Calculated properties

* Hf in place of one Si atom 5.1 Å below the Si/Ti-terminated Ti5Si3(0001) surface: rev-vdW-DF2 height of the hafnium atom over the uppermost atoms of the pristine surface -5.06 angstrom, off-center displacement of Hf 0.13 angstrom, distance from the hafnium atom to its nearest titanium neighbor 2.67 angstrom, distance from the hafnium atom to its nearest silicon neighbor 2.85 angstrom, Bader effective charge of Hf -0.52 e, largest atomic displacement in the host lattice 0.21 angstrom